compound & space group & functional & lowest zone-center optical phonon frequency (negative if imaginary) [cm-1] \\
\hline
In$_4$GaAlP$_6$ & #8 & PET-OMAD-S (machine-learned potential) & 53.12 \\